{"compound": "Cu₂In₂Te₃S(110)", "space_group": "C2, #5", "system": "top layer Cu, then Te, from the bulk band edges", "method": "HSE06", "electron affinity [eV]": 4.38}
{"compound": "CuHg₂BS₄", "space_group": "I4̄, #82", "system": "hole self-trapping", "method": "r²SCAN", "remark": "no self-trapped carrier was found", "trapping energy [eV]": 0.00}